DFT results

With r2SCAN+U, we obtain for MoFeLaCaO$_6$ (Pc) an effective mass m$_n$* for electrons 4° away from the c axis of 3.5 m₀, an electron effective mass along b of 5.3 m₀ and a CB effective mass m$_e$* at 4° from the a* direction of 6.1 m₀.

With r2SCAN+rVV10, we obtain for BaN$_2$Br$_2$ (P-3m1) an effective mass of conduction electrons within the a–b plane of 3.9 m₀ and a m$_e$*[001] of 1.6 m₀.

With r2SCAN+rVV10, we obtain for C$_{15}$H$_{16}$O$_2$ (P2$_1$) an electron effective mass along b of 1.9 m₀ and an effective mass of electrons in the [101] direction of 4.8 m₀.

With DFT (r2SCAN), we obtain for V$_2$CoSe$_4$ (C2/m) an electron effective mass along b of 1.4 m₀, an electron effective mass m$_e$* at 4° from a of 2.1 m₀ and a m$_e$* (4° from c*) of 2.8 m₀.

With DFT (r2SCAN), we obtain for KSeO$_3$F (P-3m1) an effective mass of conduction electrons within the a–b plane of 0.72 m₀ and a m$_e$*[001] of 1.0 m₀.

With r2SCAN+rVV10, we obtain for PuSrTl$_2$Se$_4$ (P2/m) a m$_e$* at 2° from [10−1] of 6.2 m₀, an electron effective mass along b of 38 m₀ and a m$_e$* at 5° from [101] of 39 m₀.

Calculations on PuPmK$_2$Te$_4$ (P2/m) with r2SCAN+rVV10 yield an electron effective mass m$_e$* at 5° from a of 4.6 m₀, an electron effective mass along b of 23 m₀ and a m$_e$* (5° from c*) of 34 m₀.

With r2SCAN+rVV10, we obtain for AgCs$_2$ICl$_6$ (I4/mmm) an effective mass of conduction electrons within the a–b plane of 0.086 m₀.

Calculations on RhK$_2$H$_2$F$_8$ (P2$_1$/c) with DFT (r2SCAN) yield an effective electron mass in the a direction of 12 m₀.

With DFT (r2SCAN), we obtain for Ru$_2$Ge$_3$ (Pbcn) a m$_e$*[001] of 0.89 m₀, an effective electron mass in the a direction of 2.8 m₀ and an electron effective mass along b of 9.4 m₀.

Calculations on Cs$_2$ThB$_2$O$_6$ (R-3m) with DFT (r2SCAN) yield an effective mass of conduction electrons within the a–b plane of 0.97 m₀ and a m$_e$*[001] of 0.73 m₀.

Calculations on AcLaK$_2$Te$_4$ (P2/m) with r2SCAN+rVV10 yield an electron effective mass m$_e$* at 13° from a of 0.52 m₀, an electron effective mass along b of 0.58 m₀ and a m$_e$* (13° from c*) of 0.70 m₀.

With r2SCAN+U, we obtain for MgMn$_5$TiP$_6$O$_{24}$ (P1) a m$_e$* at 3° from [1−10] of 5.6 m₀ and a m$_e$* at 8° from [111] of 23 m₀.

With r2SCAN+rVV10, we obtain for UCe$_3$Tl$_3$S$_8$ (R-3m) an effective mass of conduction electrons within the a–b plane of 4.8 m₀ and a m$_e$*[001] of 35 m₀.

With r2SCAN+rVV10, we obtain for Rb2KTaSe4 (I-42m) an effective mass of conduction electrons within the a–b plane of 0.98 m₀ and a m$_e$*[001] of 1.1 m₀.

With DFT (r2SCAN), we obtain for SnK$_4$O$_3$ (Pbca) an electron effective mass along b of 0.79 m₀, an effective electron mass in the a direction of 0.99 m₀ and a m$_e$*[001] of 5.5 m₀.